Calculated properties

* CaTiO3 crystallized in a perovskite lattice, film orientation: (110), biaxial strain: 0%, SG: P-1, axes: pseudocubic, a ≤ b: DFT (PBEsol) (remark: the same calculation in PBEsol on the r2SCAN+rVV10 structure missed its lab check) optical relative permittivity parallel to a 6.28, clamped-ion permittivity along the b axis 6.28, high-frequency relative permittivity parallel to the c axis 6.28
* Pt(111) (clean surface), tricarbonyl(trimethylenemethane)ruthenium adsorbed on a full inhibitor layer of aniline (bound by aniline → aniline*; 1.8 per nm²), less one molecule per cell,, cell footprint 1.67 nm²: optB88-vdW//r2SCAN+rVV10 (remark: not checked against measurements) adsorption energy for molecular (undissociated) adsorption, negative if favourable -3.41 eV
* imidazole adsorbed on amorphous HfO2 with 6.7 OH per nm², molecular adsorbate, areal density 0.84 nm⁻²: r2SCAN+rVV10 (remark: one small patch, and a learned potential made the glass) shortest N-Hf bond length between adsorbate and surface 2.45 Å, d_min(H···O) for N-H···O hydrogen bonds donated by the adsorbate 2.22 Å, largest Δd(C-N) on adsorption -0.015 Å
* 0.5 ML O(3-fold hollow)/Mo(110)-(2×1), C atom (in C9H17N2Zr; bonded to 3 H and N; one of 4 alike) of reacted ZrCp(NMe2)3 (split into C9H17N2Zr (on Mo and O) and C2H6N (on Mo)), 0.89 nm⁻² coverage: RPBE ΔSCF on r2SCAN+rVV10 geometries (remark: its lab check passed, but had no case like this; other products may be lower) C 1s XPS peak position on a Fermi-referenced binding-energy scale calibrated with one measured line 285.20 eV
* gaseous Fe(C4H6)(CO), name: (butadiene)(carbonyl)iron: binary-encounter-Bethe (BEB) theory on Hartree-Fock orbitals with an ωB97M-V threshold (remark: not checked against measurements; Hartree-Fock's electronic state may differ from DFT's; spin-contaminated) total cross section for ionization by electron impact at 8 eV 0.116 Å², total cross section for ionization by electron impact at 10 eV 0.628 Å², total cross section for ionization by electron impact at 12 eV 1.21 Å², total cross section for ionization by electron impact at 15 eV 2.22 Å², total cross section for ionization by electron impact at 20 eV 4.76 Å², total cross section for ionization by electron impact at 30 eV 9.10 Å²
* Y in place of Zr paired with a vacancy of O at the 180° domain wall on (010) in polar orthorhombic (Pca21) ZrO2, with the tetragonal pattern reversed and the polar layers in register, which is locally Pbca, charge +1, defect at (0, 0, 0) and (0.25, -0.25, 0.25) of the non-polar parent's cell, 3-fold O site, one defect per 54 Å² of wall: HSE06 on r2SCAN+rVV10 geometries (remark: not checked against measurements; the defect's form is only metastable; uncorrected for its images' field, which can attract the wall) energy of attraction between the defect and the domain wall (negative if they repel) 0.020 eV, unsigned energy difference of the defect between the two domains 0.001 eV
* a 2-atom Ta cluster on Si(111), with one CH3 on each top Si atom: r2SCAN+rVV10 (remark: a lower structure may have been missed; this method missed its lab check; reactions weren't searched for, so a lower one may exist) energy of the surface-bond-breaking configuration relative to the lowest-energy intact configuration -5.51 eV
* clean CoSi2(111) surface with Si–Co–Si trilayer termination, O atom (in C2F3O; bonded to C, and to Si of the surface) of reacted CF3COOH (split into OH (on Co and Si) and C2F3O (on Co and Si)), 0.91 nm⁻² coverage: PBEsol ΔSCF on r2SCAN+rVV10 geometries (remark: not checked against measurements; other products may be lower) O 1s BE shift (after adding the work function of the surface without adsorbates, reference: O attached to C in CF3COOH vapor) -2.39 eV